Computed values

crystal	symmetry	system	theory	remark	result
YNaS2	R-3m, rhombohedral	(11-20) surface plane, 6.0-Å-thick slab	DFT (r2SCAN)	-	surface energy 1.04 J/m2
Sn4HfS10	C2/m, monoclinic	two-dimensional (2D) nanosheet, 2L	r2SCAN+rVV10	doubtful: the k-mesh, or the interpolation on it, may be too coarse	electron affinity 5.58 eV
MnP-type PtGe	Pnma	(100) surface, 11.5 Å film	DFT (r2SCAN)	-	surface energy 1.43 J/m2
CaMgF4	Cmmm	(010) surface, 14.3 Å film	HSE06@PBE	-	electron affinity 2.15 eV
SnCrCuS4	Imma, orthorhombic	hafnium dopant on a tin site (HfSn), 1/4 substitution	PET-OMat-S (machine-learned potential)	-	substitution energy -3.28 eV
SiO2	I41/amd, tetragonal	nitrogen dopant on an oxygen site (NO), dopant: N, 25%	rSCAN	-	net spin moment of the cell 1 μB; largest spin moment on one atom 0.618 μB
KSbS2	C2/c	(001) surface, 14.8 Å film	PBE+D3(BJ)	-	ionization energy 4.84 eV
HgCdS2	R3m, rhombohedral	(11-20) surface plane, 4.1-Å-thick slab	DFT (PBEsol)	-	surface energy 0.27 J/m2